Crystal & Symmetry & System & Method & Remark & LTC at 300 K with the defect modelled solely by its mass difference ΔM [W/(m·K)] \\
\hline
3C-silicon carbide & F$\bar{4}$3m, no. 216 & substitutional Nb impurity at the C site (Nb$_\text{C}$), charge +1, Nb relaxed off the site, no free-carrier scattering, 1e20 defects/cm³ & PBEsol (partly with r2SCAN force constants) + T-matrix and Boltzmann transport & the same calculation in r2SCAN missed its lab check on dopants that give free carriers; may not be converged in the phonon mesh; from a small supercell, whose images affect the defect strongly & 197 \\